DFT results

At the r2SCAN level, Sr3PtP4 in Immm shows a maximum ρλ over the transport axes of 428 ×10⁻¹⁶ Ω m².
At the r2SCAN with spin–orbit coupling level, CaSbS2Br in C2/m shows a r2SCAN+SOC band gap of 1.80 eV.